| compound | case | method | remark | solute segregation energy, referenced to a substitutional site in bulk NiSi2 (negative values favour segregation) [eV] |
|---|---|---|---|---|
| W occupying a Ni site at the coincidence-site-lattice Σ5 (310)[001] symmetric tilt boundary in fluorite NiSi2 | solute on the Ni site 0.9 Å away from the interface plane, boundary area of 0.92 nm² per solute atom | r2SCAN meta-GGA | not checked against measurements | -0.31 |